a Si dangling bond (backed by two Si and one O) near the interface of SiO2 on Si0.75Ge0.25(001) strained to Si, 0.7 Å into the Si0.75Ge0.25 from interface 2, total charge +1, reaction: Si-F → bare Si + F in a nearby bond
functional: HSE06 + transition-state theory with a kT/h prefactor
remark: one path at one site in one model; more than one step, with one saddle converged; not checked against measurements
log10 of the reverse rate per second at 125 °C: -3.3
log10 of the reverse rate per second at 400 °C: 3.6

cubic CaF2, Va_Ca–H_i complex, defect charge -1, point group C2v
functional: RPBE at r2SCAN's lattice
average H–F bond length (2 bonds of the defect H, 72-site supercell, single k-point): 1.155 Å
H···F separation between the defect's hydrogen atom and the nearest acceptor it points towards in the 72-site cell with a single k-point: 1.159 Å

excess Co atom in non-crystalline AlN, charge: 0, configurational average over supercells
functional: DD-PBE0 on r2SCAN geometries
remark: not checked against measurements; a learned potential made the glass; a lower path may be missing
energy barrier to migrate 10 Å from the most stable site: 2.60 eV

amorphous gallium-zinc oxide (2:1 Ga:Zn), O atom (bonded to 2 Ga and 1 Zn at 1.84 to 2.00 Å), non-defective cell, melt-quench realization 6
functional: LAK on r2SCAN geometries
remark: such values missed their lab check; a learned potential made the glass
C_Q(¹⁷O): 4.62 MHz

C-type Y2O3, O_i defect, total magnetic moment 0 μB for q = +2 and 1 μB for q = +1
functional: DD-r2SCAN
ΔQ (+2/+1): 7.50 amu^½ Å
maximum displacement of any atom between the q = +2 and q = +1 geometries: 1.22 Å

the transition state of the gas-phase ligand exchange TaHBr4 + SiH4 → TaH2Br3 + SiH3Br, singlet path
functional: ωB97X-D3(BJ)
breaking Ta–Br bond length: 2.64 Å
Mayer bond order (MBO) of the Ta–Br bond being broken: 0.61
breaking Si–H bond length: 1.73 Å
Mayer bond order (MBO) of the Si–H bond being broken: 0.36
distance between the Ta and H atoms of the bond being made: 1.81 Å
Mayer's bond order for the nascent tantalum-hydrogen bond: 0.53

O at an interstitial site in amorphous In-Ga-Zn oxide (In:Ga:Zn = 2:1:1 at. ratio), site whose q = 0 relaxed structure is a peroxide, cation distances 2.01 Å (Ga) and 2.18 Å (In) for one O, 2.20, 2.21 and 2.60 Å (all In) for the other
functional: HSE06
remark: a learned potential made the glass; not checked against measurements, and a related check on crystals missed; one site in one model; includes a lasting rearrangement of the glass
(0/2−) level relative to the valence band maximum: 1.63 eV

the reactant complex of the gas-phase ligand exchange RhF6 + BCl3 → RhClF5 + BCl2F, quartet
functional: PBE0-D3(BJ)//ωB97X-D3(BJ)
remark: not checked against measurements
H(298 K) − ΣH(free reactants, 298 K): -91.2 kJ/mol